First-principles data

K₄SrU₃O₁₂ (No. 229) by DFT (PBE) => calculated density 5.66 g/cm^3, E_hull (compound itself excluded from the hull) -12 meV per atom, cohesion energy 5.90 eV/atom
MnCrSbO6 (P312) by DFT (PBE) => calculated density 5.76 g/cm^3, E_hull (compound itself excluded from the hull) 82 meV per atom, cohesion energy 4.82 eV/atom